With DFT-HSE06, we obtain for the (100) surface plane of tetragonal Pb3Sn2S4Se in I4mm, No. 107 (slab thickness = 4.2 Å) a calculated energy band gap of 2.11 eV.
Calculations on a neutral zirconium antisite on the copper site (Zr_Cu) in trigonal Zr3PdCu2Al3 in P31m, No. 157 (27-atom simulation cell) with DFT-PBEsol yield a DOS near EF (about ±0.4 eV) of 0.623 states/eV per atom.